DFT results

a-HfO2 on a-In3GaZn2O8, O atom (bonded to 1 H at 0.97 Å and 2 Hf at 2.10 to 2.29 Å; bonded to the added H; 1.4 Å into the amorphous HfO2 from the interface) at an O vacancy with added 2 H (charge +4; 0.7 Å into the amorphous HfO2 from the interface) in a stack / PBEsol ΔSCF on HSE06 geometries (remark: atoms' shifts narrowly missed their lab check; one small model of the interface; includes a wider rearrangement of the stack; the passivant doesn't stay bonded at the defect) / O 1s chemical shift relative to the same atom in the absence of the defect 2.21 eV / O 1s core-level shift in the initial-state approximation, with respect to the same atom in the absence of the defect 1.36 eV / final-state contribution to the O 1s core-level shift relative to the same atom without the defect 0.85 eV
SiO2 on InGaZnO4 (both amorphous, model 2), O atom (bonded to 1 H at 0.97 Å, 1 Ga at 1.83 Å and 1 In at 2.23 Å; bonded to the added H; 2.0 Å into the amorphous InGaZnO4 from the interface) at an O vacancy with added H (charge +3; 2.4 Å into the amorphous InGaZnO4 from the interface) in a stack / PBEsol ΔSCF on HSE06 geometries (remark: atoms' shifts narrowly missed their lab check; one small model of the interface; includes a wider rearrangement of the stack; an unsure alignment; atoms move off their sites; the passivant doesn't stay bonded at the defect) / O 1s chemical shift relative to the same atom in the absence of the defect 1.72 eV / O 1s core-level shift in the initial-state approximation, with respect to the same atom in the absence of the defect 1.05 eV / final-state contribution to the O 1s core-level shift relative to the same atom without the defect 0.67 eV
HfO2/SiO2/Si0.75Ge0.25(001) (channel strained to Si), O atom (bonded to 2 Si at 1.68 Å with an angle of 158°; 1.2 Å from the defect's centre; 0.5 Å into the Si0.75Ge0.25 from the Si0.75Ge0.25/SiO2 interface at the channel's upper face) at a Si vacancy (charge 0; 1.7 Å into the Si0.75Ge0.25 from the Si0.75Ge0.25/SiO2 interface at the channel's upper face) in a stack / r²SCAN ΔSCF on HSE06 geometries (remark: atoms' shifts narrowly missed their lab check; one small model of the interface; the alloy is an ordered stand-in; atoms move off their sites; a final state kept from drawing electrons into an empty level; includes this model's interface dipole) / O 1s core-level shift relative to the mean binding energy inside the defect-free amorphous SiO2 on the channel's upper face -1.00 eV
amorphous In2O3, O atom (of a hydroxyl; neighbours In at 2.15 Å (which has 6 O), In at 2.25 Å (6 O), In at 2.27 Å (6 O); H at 0.992 Å; 0.99 Å from the defect) at interstitial H (charge +1; as a hydroxyl; nearest metals In at 2.6 Å, In at 2.6 Å, In at 2.6 Å, In at 2.7 Å and In at 2.8 Å) / HSE06 ΔSCF on r²SCAN geometries (remark: a learned potential made the glass; without the cell's charged background, about 0.2 eV higher per unit of positive charge) / O 1s BE shift vs. mean O BE of the defect-free film 1.91 eV
bare Co(0001), O atom (bonded to H and O) of intact adsorbed H2O2, coverage 1.19 per nm² / r²SCAN ΔSCF on r²SCAN+rVV10 geometries (remark: not checked against measurements; at best metastable, as a reacted form is lower) / O 1s core-level shift relative to O bonded to H and O in gas-phase H2O2 (adsorbate-free surface's work function added) -4.28 eV / initial-state part of the O 1s shift (relative to O bonded to H and O in gaseous H2O2, after adding the adsorbate-free surface's work function) 0.76 eV / final-state (screening) part of the O 1s shift (relative to O bonded to H and O in gaseous H2O2, after adding the adsorbate-free surface's work function) -5.04 eV
aminated monoclinic HfO2(001), with 3.8 bridging NH2 and 3.8 bridging OH per nm², O atom (bonded to C, and to Hf of the surface; accepting an H bond from O) of intact adsorbed acetylacetone (enol), coverage 0.95 per nm² / HSE06 ΔSCF on r²SCAN+rVV10 geometries (remark: not checked against measurements; the surface is metastable, as it has a lower form; at best metastable, as a reacted form is lower) / core-level shift (CLS) of O 1s with respect to O bound to C in the free acetylacetone molecule -0.34 eV
Si4O5N2 on Si(001), O atom (bonded to 3 Si at 1.73 to 1.80 Å; 0.2 Å from the defect's centre; 2.0 Å into the amorphous Si4O5N2 from the interface) at an N vacancy (charge +1; 1.9 Å into the amorphous Si4O5N2 from the interface) in a stack / HSE06 ΔSCF (remark: atoms' shifts narrowly missed their lab check; one small model of the interface; atoms move off their sites) / core-level shift (CLS) of O 1s from its mean binding energy inside the pristine (defect-free) amorphous Si4O5N2 1.60 eV
hydroxyl-covered hexagonal La2O3(0001) bearing 10.0 OH groups per square nanometer, surface O atom (bonded to H and 2 La; 0.2 Å above the adsorbate-free surface's top heavy atom) beside reacted XeF2 (split into Xe (with no bond to the surface) and 2 × F (on La)), coverage 0.83 per nm² / PBEsol ΔSCF on r²SCAN+rVV10 geometries (remark: its lab check passed, but had no case like this; one of several forms of this termination; the surface is metastable, as it has a lower form; the substrate's O line converged slowly; other products may be lower; a little less sure, as it converged slowly) / O 1s relative binding energy (substrate line set to zero) 1.82 eV
anatase TiO2(001) hydroxylated to 4.7 terminal OH groups/nm², O atom (in CH3O3S; bonded to S; accepting an H bond from O) of reacted MeSO3H (split into CH3O3S (on Ti) and H (on O)), coverage 0.78 per nm² / r²SCAN ΔSCF on r²SCAN+rVV10 geometries (remark: not checked against measurements; the real surface's full reconstruction is left out; other products may be lower) / O 1s binding energy shift relative to O bonded to S in gas-phase methanesulfonic acid -0.70 eV / initial-state part of the O 1s shift (relative to O bonded to S in gaseous MeSO3H) 0.83 eV / final-state (screening) part of the O 1s shift (relative to O bonded to S in gaseous MeSO3H) -1.53 eV
2H-molybdenum disulphide, Se_S–O_S center, 2H polytype, at the measured lattice, charge 0, atom: O with 3 Mo at 2.06 to 2.07 Å, part of the defect / r²SCAN ΔSCF (remark: such values missed their lab check) / O 1s core-level binding energy shift relative to substitutional O on the S site in charge state 0 0.01 eV / initial-state contribution to the O 1s core-level shift relative to substitutional O on the S site in charge state 0 0.00 eV / final-state component of the O 1s CLS (vs. O_S with q = 0) 0.01 eV
a-Al2O3 with OH coverage of 7.2 nm⁻², O atom (bonded to C and Hf; O-C 1.41 Å, O-Hf 1.99 Å; one of 2 alike) of intact adsorbed Hf(OiPr)4, coverage 0.45 per nm² / r²SCAN ΔSCF on r²SCAN+rVV10 geometries (remark: not checked against measurements; one small patch, and a learned potential made the glass; the surface is metastable, as it has a lower form) / core-level O 1s binding-energy shift (relative to O bonded to C and Hf in gaseous Hf(OiPr)4) -1.14 eV / initial-state part of the O 1s shift (relative to O bonded to C and Hf in gaseous Hf(OiPr)4) -0.43 eV / final-state (screening) part of the O 1s shift (relative to O bonded to C and Hf in gaseous Hf(OiPr)4) -0.71 eV
a-InGaZnO (In:Ga:Zn = 1:2:1), O atom (of a hydroxyl; neighbours Ga at 1.95 Å (which has 5 O), Zn at 1.97 Å (4 O); H at 0.990 Å; 0.99 Å from the defect) at interstitial H (charge +1; as a hydroxyl; nearest metals Zn at 2.2 Å, Zn at 2.6 Å, Ga at 2.7 Å, Ga at 2.8 Å and In at 2.9 Å) / HSE06 ΔSCF on r²SCAN geometries (remark: a learned potential made the glass; without the cell's charged background, about 0.2 eV higher per unit of positive charge) / O 1s BE shift vs. mean O BE of the defect-free film 1.10 eV
amorphous HfO2 on amorphous Al2O3, O atom (bonded to 3 Al at 1.79 to 1.91 Å; 2.5 Å from the defect's centre; 2.8 Å into the amorphous Al2O3 from the interface) at an O vacancy (charge 0; 3.1 Å into the amorphous Al2O3 from the interface) in a stack / PBEsol ΔSCF on HSE06 geometries (remark: atoms' shifts narrowly missed their lab check; one small model of the interface) / core-level shift (CLS) of O 1s from its mean binding energy inside the pristine (defect-free) amorphous Al2O3 -0.15 eV / O 1s initial-state shift with respect to the average binding energy in the interior of the amorphous Al2O3 without the defect -0.02 eV / core-hole relaxation contribution to the O 1s chemical shift vs. the defect-free a-Al2O3 interior average -0.13 eV
a-HfO2 on a-InGaZn4O7, O atom (bonded to 1 H at 0.99 Å, 1 Zn at 2.01 Å and 1 In at 2.10 Å; bonded to the added H; 5.0 Å into the amorphous InGaZn4O7 from the interface) at Hf on Zn's site with added H (charge +3; 3.5 Å into the amorphous InGaZn4O7 from the interface) in a stack / PBEsol ΔSCF on HSE06 geometries (remark: atoms' shifts narrowly missed their lab check; one small model of the interface; includes a wider rearrangement of the stack) / O 1s chemical shift relative to the same atom in the absence of the defect 1.27 eV / O 1s core-level shift in the initial-state approximation, with respect to the same atom in the absence of the defect 0.60 eV / final-state contribution to the O 1s core-level shift relative to the same atom without the defect 0.67 eV
a-InGaZnO (In:Ga:Zn = 1:3:2), O atom (neighbours Ga at 1.86 Å (which has 4 O), Ga at 1.92 Å (4 O), In at 2.12 Å (5 O); 2.67 Å from the defect) at an O vacancy holding one H (charge +1; as H on metal; the missing O was bonded to 2 In, 1 Ga and 1 Zn; nearest metals In at 2.0 Å, Zn at 2.1 Å, In at 2.4 Å, Ga at 3.0 Å and Ga at 3.3 Å) / r²SCAN ΔSCF (remark: not checked against measurements; a learned potential made the glass; without the cell's charged background, about 0.2 eV higher per unit of positive charge) / O 1s BE shift vs. mean O BE of the defect-free film 0.64 eV
(111) face of TiN with NH filling all positions of the missing next nitrogen layer, O atom (bonded to O, and to Ti of the surface; one of 2 alike) of intact adsorbed O3, coverage 1.08 per nm² / r²SCAN ΔSCF on r²SCAN+rVV10 geometries (remark: not checked against measurements; an idealized termination; at best metastable, as a reacted form is lower; a bond of the surface opens) / O 1s XPS BE shift (ref. O bonded to O in O3 gas, adsorbate-free surface WF added) -8.07 eV / O 1s BE shift due to initial-state effects (reference: O attached to one O in an isolated O3 molecule, after addition of the work function of the surface without adsorbate) -4.07 eV / core-hole relaxation part of the work-function-corrected ΔE_B(O 1s) w.r.t. O bound to a neighbouring O in gas-phase O3 (adsorbate-free surface's φ added) -4.00 eV